{"compound": "clean W(110) surface versus an a-SiO2 surface with 4.1 OH groups per nm²", "system": "initial uptake of dichlorobis(cyclopentadienyl)hafnium after the inhibitor aniline (100 Pa; a full layer wherever it stays), precursor at 10 Pa", "method": "transition-state theory on rev-vdW-DF2//r²SCAN+rVV10 (no better than guessing on published processes)", "remark": "this method missed its lab check on sticking probabilities; first steps on ideal surfaces, not a film's selectivity; one patch of a glass that a learned potential made; the reference surface relaxed to a lower form; the slab has a lower form; this approach missed its lab check on selectivity; uptake on SiO2 may be too low; uptake on W(110) may be too high", "orders of magnitude by which uptake on W(110) is faster than on SiO2 at 150 °C": 2.6, "orders of magnitude by which uptake on W(110) is faster than on SiO2 at 250 °C": 2.4, "orders of magnitude by which uptake on W(110) is faster than on SiO2 at 350 °C": 2.2}